Computed values

Task: estimate the WC result for 2H delafossite InAgO2 (remark: doubtful: the gap is so narrow that the bands may be inverted).
Answer: average electron effective mass 0.29 m0

Q: What does DFT (LDA) give for Zr2TaTe6 (space group C2/m) (+3% shear strain between [100] and [010])?
A: The electronic DOS in a window of about ±0.2 eV centered on the Fermi energy is 0.481 states/eV per atom.

Q: What does DFT-PBEsol give for La5P4Sb (space group C2/m) (+1% biaxial strain in the (001) plane)?
A: The a-axis lattice constant is 14.39 angstrom, the unit cell dimension b is 4.319 angstrom, the lattice constant c is 10.48 angstrom, the crystal density is 5.515 g/cm3, the mean distance to the closest neighbouring atom is 2.987 angstrom and the shortest Sb nearest-neighbour distance is 3.138 angstrom.

Task: estimate the DFT-PBEsol result for InGa5P6 (space group Pmm2, #25).
Answer: aggregate compressional wave velocity V_P 5.837 km/s, v_t (polycrystal) 3.365 km/s and elastic Debye temperature θ_D 403.8 K

Q: What does HSE12 give for FeCo3Pd (space group P1, #1) (P1 order)?
A: The theoretical VBM–CBM gap is 0.0 eV.

Q: What does DFT (r2SCAN) give for Cd5OTe4 (space group I-4m2, #119) (at 0.5 GPa)?
A: The average electron effective mass is 0.08 m0.

Q: What does PET-OMat-S (machine-learned potential) give for AuBiS2 (space group R-3m, #166)?
A: The elastic constant C11 is 76.73 GPa, the elastic constant C12 is 89.39 GPa, the elastic constant C13 is 55.89 GPa, the elastic constant C33 is 80.06 GPa and the elastic constant C44 is -41.79 GPa.

Q: What does hybrid DFT (HSE06) give for neptunium (space group P4/nmm, #129)?
A: The minimum optical phonon frequency ω_min at the Γ point (imaginary modes negative) is 83.93 cm-1.